Computed values

Within PBE, PbSi5C2Ge4 (No. 8) is found to have a calculated band gap of 0.00 eV.

MoSeTe (No. 187) (ordered P-6m2 structure with 7% unlike-atom pairs) was studied in GLLB-SC, where its calculated band gap equals 0.59 eV.

Within HSE06@PBE, PbSnCdBr6 (No. 149) (pressurized to 8 GPa) is found to have a calculated band gap of 1.66 eV.

Within MS2, Cu3Au-type SnPd3 is found to have a calculated band gap of 0.00 eV.

gallium(III) oxide (No. 148) (cell parameters taken from Al2O3) was studied in HSE06@PBE, where its calculated band gap equals 5.74 eV. When unstrained Ga2O3 (β, C2/m) is measured, the band gap is 4.7 eV (approximate).

Within LDA, CuAu-I ordered InGaAs2 (P-4m2) (+3% uniaxial strain along [110]) is found to have a calculated band gap of 0.00 eV. Measurements on unstrained Ga0.5In0.5As (alloy, F-43m) find a band gap of 0.75 eV.

Within PW91+SOC, TiNb2HfC4 (No. 12) (biaxial ε_∥ = -1.5%, (100) plane) is found to have a calculated band gap of 0.00 eV.

CaBaF2Cl2 (No. 99) was studied in GW (G0W0 from LDA), where its calculated band gap equals 7.88 eV.